Crystal & System & Functional & Remark & Result \\
\hline
FeBr⁺ formation from gas-phase FeOBr (e⁻ + FeOBr → FeBr⁺ + O + 2e⁻) & - & ωB97M-V//ωB97X-D3(BJ) & not checked against measurements; unsure, as CCSD(T) disagrees & E_th (thermochemical, 0 K) 12.17 eV \\
two-atom system of uncharged Cs and Ir in free space & lowest state found, impact parameter b = 0, vs. E_cm & scalar-relativistic Hartree-Fock & not checked against measurements & turning-point distance for a collision energy of 300 eV 1.032 Å; turning-point distance for a collision energy of 1000 eV 0.772 Å; turning-point distance for a collision energy of 3000 eV 0.568 Å \\